DFT results

| Compound | Symmetry | Method | σ_abs at the first N K-edge XAS peak (BSE) [Mb] |
|---|---|---|---|
| CaAl3(NO2)F12 | C2/m | the Bethe-Salpeter equation for an X-ray absorption spectrum (on r2SCAN's bands) | 15.51 |